Computed values

At the PBEsol level, Si: silicon with 1 As, 1 F and 2 H added, and 2 Si removed, structure 132d6e shows a relative energy (starting structure = 0) of -0.37 eV.